{"compound": "iron nickel arsenide FeNiAs4", "space_group": "R-3m, #166", "system": "(11-20) face, 8.2 Å slab", "method": "PET-OMat-S (machine-learned potential)", "E_surf [J/m2]": 0.60}